Simulation summary

Compound  Symmetry  Theory  Calculated offset of the absorption onset above the band gap [eV]  Threshold energy for direct absorption of 10 per micrometer [eV]  α at 589 nm (direct transitions only) [per μm]  Ideal PCE at 0.5 μm absorber thickness (direct transitions only) [%]
Sc3AlC3  Pnma  r²SCAN shifted to the HSE06 gap  0.10  1.41  19  19.4
CuLa2AsS5  Cmc21  r²SCAN shifted to the HSE06 gap  0.55  1.92  21  17.7